Compound; Symmetry; Case; Method; Remark; Result
Mg3Y3IrPt2; P31m; neutral Mg vacancy, 27-atom cell; HSE; -; mean density of states in a window of roughly ±0.4 eV centred on EF 0.526 states/eV per atom
tetragonal GeSi₅W₃; I4mm; (110) face, 6.8 Å thick film; r2SCAN+SOC; doubtful: it includes the strain energy of another functional's geometry; surface formation energy 2.26 J m⁻²
cubic Cl₆LiLuRb₂; Fm3̄m; Se_Cl defect, doped with 16.7% selenium; GGA-PBEsol; -; "net magnetic moment of the simulation cell (spin only) 1 μB; highest spin magnetic moment among all atomic sites 0.565 μB"
PbSi2C3; P3m1; neutral C vacancy (site 3 of 6), 36-atom cell; r²SCAN; doubtful: the moment doesn't fit the electron count, so bands are partly filled on this k-mesh; "net magnetic moment of the simulation cell (spin only) 2.237 μB; highest spin magnetic moment among all atomic sites 0.202 μB"
Sr6Sb3O2; I4/mmm; (101) surface, 9.7 Å film; AM05; doubtful; work function φ 2.49 eV
Li2BaAs2; I4/mmm; (100) surface, 13.5 Å film; r²SCAN; -; conduction band minimum below the vacuum level 2.34 eV
C40 tungsten disilicide; -; Cu_Si defect, 1 out of 18; HSE; doubtful: it includes the strain energy of another functional's geometry; ΔE_sub 0.28 eV
AlGaSe₃; -; neutral Al_Ga defect in a sheet, periodic cell with 30 atoms; GAM; doubtful; conduction band minimum below the vacuum level 4.24 eV
orthorhombic N₂TiV₂W; Imm2; (010) face, 4.2 Å thick film; r²SCAN; -; surface formation energy 1.99 J m⁻²
tetragonal Nb₅Ru; P4/mmm; (110) face, 6.8 Å thick film; GGA-PBEsol; -; surface formation energy 2.58 J m⁻²
trigonal NiO₆SrTe; P312; neutral Srᵢ defect, supercell size: 27 atoms, reference: pure elements; r²SCAN; doubtful: it includes the strain energy of another functional's geometry; E_f -2.78 eV
rhombohedral Mo₂O₁₁TaV; R3m; 2D sheet, 1L nanosheet; TASK; -; calculated E_gap 2.05 eV